Q: What does DFT-r2SCAN give for tetragonal Zr3NiCu4 (P4/mmm)?
A: The bulk modulus K is 137 GPa.

Q: What does r2SCAN+rVV10 give for rhombohedral MgTe (R-3)?
A: The bulk modulus K is 26 GPa.

Task: estimate the DFT-r2SCAN result for cubic NiAgAl2 (Fm-3m).
Answer: bulk modulus K 143 GPa

Q: What does r2SCAN+rVV10 give for AcThO2N (P-3m1)?
A: The bulk modulus K is 130 GPa.

Q: What does r2SCAN+D4 give for BiPtTe (P3m1)?
A: The bulk modulus K is 55 GPa.

Q: What does r2SCAN+U give for cubic Mo5O12 (Ia-3d)?
A: The bulk modulus K is 46 GPa.

Task: estimate the DFT-r2SCAN result for VPt8 (I4/mmm).
Answer: bulk modulus K 272 GPa

Q: What does DFT-r2SCAN give for monoclinic Ti2BC (C2/m)?
A: The bulk modulus K is 208 GPa.

Q: What does DFT-r2SCAN give for triclinic Ag8InAl6MoF32 (P-1)?
A: The bulk modulus K is 53 GPa.

Q: What does r2SCAN+rVV10 give for orthorhombic Li4CuGa2SbS8 (Pmn2_1)?
A: The bulk modulus K is 47 GPa.

Task: estimate the DFT-r2SCAN result for cubic V6CoSi (Pm-3).
Answer: bulk modulus K 205 GPa

Task: estimate the r2SCAN+rVV10 result for tetragonal AcAl3Te6 (P4/ncc).
Answer: bulk modulus K 26 GPa